According to r2SCAN+rVV10, Pb7S2Se3Te2 in R3m has a formation energy of -0.39 eV per atom.

According to GGA-PBEsol, ordered In0.25Ga0.75As in R3m has a lowest optical phonon at the zone centre (negative if imaginary) of 39.47 cm⁻¹, a mean lattice thermal conductivity at 300 K of 16.72 W/(m K), a lattice thermal conductivity across the c axis at 300 K of 18.54 W/(m K), a lattice thermal conductivity along the c axis at 300 K of 13.09 W/(m K) and a mean lattice thermal conductivity at 300 K with a single isotope of each element of 16.89 W/(m K).

According to GGA-PBEsol, AuMgRbSe2 in Cmme (keeping the RbMgAuTe2 lattice) has a theoretical band gap of 1.77 eV.

At the PET-MAD-S 1.6 (machine-learned potential) level, BeMg3S3Te in R3m shows a formation energy of -1.31 eV per atom.

At the LDA level, RhPt2Cu in Pmmm shows a volume of 13.6 Å³ per atom.

When unstrained As2Cd (tetragonal, I4122) is measured, the band gap is 1.0 eV. At the M06-HF level, As2Cd in I4_122 (-2.4% axial strain in the [110] direction) shows a theoretical band gap of 5.30 eV.

At the HSE06+D3(BJ) level, Al4S4SeTe in Cm (-4.5% biaxial (100) strain at constant perpendicular cell length) shows a theoretical smallest direct gap of 1.577 eV, an energy relative to the unstrained cell of 52.27 meV/atom and a mean in-plane stress, positive in tension of -9.773 GPa.

According to r²SCAN, AsB5Bi2P2 in C2 (pressure: 20 GPa) has a longest distance from Bi to its first shell of neighbours of 2.261 Å and a change in volume of -11.76 %.

At the rev-vdW-DF2 level, MgZnSi2Sb2P2 in C2 (remark: doubtful: it includes the strain energy of another functional's geometry) shows an energy of mixing from MgZnSi2P4 and MgZnSi2Sb4 in the I-4 structure of 60.81 meV/atom.

At the r²SCAN level, wurtzite MgSe in P6_3mc (-1.5% (10-10) biaxial strain) shows a lowest optical phonon at the zone centre (negative if imaginary) of 58.57 cm⁻¹.

According to DSH, Ca4PBiBrCl in P2/m has a theoretical band gap of 1.66 eV.

At the GGA-PBEsol level, GePtSi in Pmn2_1 shows a lowest optical phonon at the zone centre (negative if imaginary) of 76.78 cm⁻¹.